DFT results

Hf4TiAl3 (Fmmm, no. 69) (+4.5% biaxial strain in the (001) plane) was studied in r²SCAN+rVV10, where its calculated band gap equals 0.0 eV.
ordered Mg0.5Hg0.5S0.25Se0.75 (R3m, no. 160) (-0.75% uniaxial strain along [1-100]) was studied in TASK, where its calculated band gap equals 1.0 eV.
In2SSe2 (P-3m1) was studied in HSE12, where its calculated band gap equals 1.1 eV.
Within HSEsol, Nb3CrAl2C2 (P3m1) is found to have a calculated band gap of 0.0 eV.
ordered Ba0.25Sr0.75ZrO3 (Amm2, no. 38) was studied in MN12-SX, where its calculated band gap equals 5.2 eV.
Within PBEsol, AlGaWO6 (P-31c, no. 163) is found to have a calculated band gap of 2.4 eV.
AgCdHgBSe4 (I-4) (+2% uniaxial strain along [100]) was studied in HSE06, where its calculated band gap equals 0.9 eV.
Within BLYP, In6N4PAs (P3m1, no. 156) is found to have a calculated band gap of 0.0 eV.
Within rev-vdW-DF2, Hf2TiSiO8 (P2/m, no. 10) (at 6 GPa) is found to have a calculated band gap of 2.1 eV.
Ni5GaSe2 (I4/mmm, no. 139) (-3% biaxial strain in the (001) plane) was studied in HSE06, where its calculated band gap equals 0.0 eV.
Within LDA, NbW7 (P4/mmm) is found to have a calculated band gap of 0.0 eV.
ordered ScIn0.5Ga0.5O3 (R-3, no. 148) (R-3 order with 33% unlike pairs) was studied in B3LYP, where its calculated band gap equals 5.2 eV.
Within PBEsol+DMFT, BaLuCuAlO5 (P4mm, no. 99) is found to have a calculated band gap of 0.0 eV.
Within HSE12s+SOC, Sc6Se5 (C2/m, no. 12) is found to have a calculated band gap of 0.0 eV.
Within LAK, Sn3S4SeTe (P3m1, no. 156) is found to have a calculated band gap of 0.0 eV.
Sb2O2Se (Immm) (at 2 GPa) was studied in rMS-RPBEl, where its calculated band gap equals 0.0 eV.
Within HISS, CF3I (Cmce, no. 64) (at 1 GPa) is found to have a calculated band gap of 5.0 eV.
Within HSE03, LuFeGa5 (P4/mmm) is found to have a calculated band gap of 0.0 eV.
ordered Al2.5Ga1.5N3Sb (Cm, no. 8) was studied in HSE06, where its calculated band gap equals 0.0 eV.
MgAl2PbO6 (R3, no. 146) (on the lattice of MgAl2GeO6) was studied in BLYP, where its calculated band gap equals 1.8 eV.
Within HSE06, Rb2LiHoF6 (Fm-3m, no. 225) is found to have a calculated band gap of 7.9 eV.
Within PBEsol+DMFT, LaScPd2InGa (Cm) is found to have a calculated band gap of 0.0 eV.
LuGa2Al2 (I4/mmm, no. 139) (+2% biaxial strain in the (001) plane, other dimensions held) was studied in HSE06, where its calculated band gap equals 0.0 eV.
Ca2LaInS4 (Cmmm, no. 65) was studied in r²SCANh, where its calculated band gap equals 1.3 eV.